Task: estimate the GGA-PBE result for Pb2TiSnO6 [#107] (under biaxial strain of +1.5% in the (001) plane).
Answer: volume 14.9 A^3/atom

Q: What does PET-MAD-S 1.6+D3(BJ) (machine-learned potential) give for Ga5P2As2Sb [R3m] (-2.4% biaxial strain in the (10-10) plane)?
A: The ΔE vs. the undeformed cell is 11.63 meV per atom and the half-trace of the in-plane stress tensor (compression negative) is -3.602 GPa.